Simulation summary

Compound & Case & Theory & Remark & Log10 of the prefactor in s⁻¹ (including the zero-point term, 25 °C) & Log10 of the rate constant in s⁻¹ (once the molecule is beside the bond, 400 °C) & Log10 of the rate per bond in s⁻¹ (in equilibrium with the gas at 1 bar, 400 °C) & Log10 of the prefactor in s⁻¹ (including the zero-point term, 400 °C) & Log10 of the rate constant in s⁻¹ (once the molecule is beside the bond, 900 °C) & Log10 of the rate per bond in s⁻¹ (in equilibrium with the gas at 1 bar, 900 °C) \\
\hline
borophosphosilicate glass with three B and two P to 14 Si (modelled as Si28B6P4O75) & reaction Si-O + HF → Si-F + H-O of one molecule with one Si-O bond, at one 1.62 Å bond picked as typical, with the attacked Si bonded to 4 O, and the leaving O to 2 Si at an angle of 143° to the bond & transition-state theory on r2SCAN+rVV10 & not checked against measurements; the glass is a bond-switching model; the highest of 2 saddles; no tunnelling or back reaction & 13.0 & 3.0 & -1.9 & 12.4 & 6.8 & 1.2 \\